We ran r2SCAN+U on a nickel(II) carbonate(01-18) slab [R-3c, rhombohedral] (O-terminated, with NiCO beneath, from the bulk band edges) and found that its E_vac − E_VBM is 7.3 eV.
We ran r²SCAN on the (101) surface of Cu2AlBSe4 [I-4] (ending in Cu over Se, from the bulk band edges) and found that its E_vac − E_VBM is 5.1 eV.
When the (1 0 1) surface of In2Sn3S7 (indium tin sulfide) [P21/m, monoclinic] (Sn-terminated, with S beneath, from the bulk band edges) is calculated with HSE, the E_vac − E_VBM is 5.9 eV.
When a Cr2SnTeO8(0 1 0) slab [Cmmm, orthorhombic] (terminated by 2 O, with Cr2SnTeO4 beneath, from the bulk band edges) is calculated with HSE, the E_vac − E_VBM is 8.0 eV.
We ran HSE on the (110) surface of Cu2HgSiTeS3 [Cm] (ending in half a plane of Hg over S, from the bulk band edges) and found that its E_vac − E_VBM is 5.5 eV.
We ran r²SCAN on the (2 0 -1) surface of Mg2VN3 (magnesium vanadium nitride) [C2/c, monoclinic] (Mg2VN3-terminated, with Mg2VN3 beneath, from the bulk band edges) and found that its E_vac − E_VBM is 4.5 eV.
When a zirconium orthogermanate(1 0 0) slab [I41/amd, tetragonal] (O-terminated, with ZrGeO2 beneath, from the bulk band edges) is calculated with r²SCAN, the E_vac − E_VBM is 8.1 eV.
We ran r²SCAN on a CaAgPO4(1 1 2) slab [Cmcm, orthorhombic] (O-terminated, with O beneath, from the bulk band edges) and found that its E_vac − E_VBM is 5.7 eV.
We ran HSE on a perovskite ScVO3(0 0 1) slab (O-terminated, with 2 O and Sc beneath, from the bulk band edges) and found that its E_vac − E_VBM is 5.2 eV.
When the (01-12) surface of Ba4ZrO6 (barium zirconium oxide) [R-3c, rhombohedral] (O-terminated, with 2 Ba beneath, from the bulk band edges) is calculated with HSE, the E_vac − E_VBM is 3.5 eV.
We ran r²SCAN on the (100) surface of CuTh2(PO4)3 [C2/c] (ending in half a plane of O over P, from the bulk band edges) and found that its E_vac − E_VBM is 5.7 eV.
When the (0 1 0) surface of LaAuO3 (lanthanum gold oxide) [Pbcm, orthorhombic] (LaO2-terminated, with Au beneath, from the bulk band edges) is calculated with r²SCAN, the E_vac − E_VBM is 5.3 eV.
We ran HSE on a lanarkite-type lead oxymolybdate(1 1 -1) slab (Pb-terminated, with O beneath, from the bulk band edges) and found that its E_vac − E_VBM is 6.0 eV.
We ran HSE on the (10-10) surface of NiSc7Br12 (nickel scandium bromide) [R-3, rhombohedral] (Br-terminated, with Br, Br, Sc, Br, Sc, Br, ScBr and NiSc beneath, from the bulk band edges) and found that its E_vac − E_VBM is 4.3 eV.
We ran HSE on the (0 0 1) surface of BaCaCrF7 (barium calcium chromium fluoride) [P2/c, monoclinic] (terminated by 3 F, with Ba beneath, from the bulk band edges) and found that its E_vac − E_VBM is 7.3 eV.
When the (0001) surface of VFe4AlSi2 [R-3m] (ending in half a plane of Fe over Al, from the bulk band edges) is calculated with r²SCAN, the E_vac − E_VBM is 4.5 eV.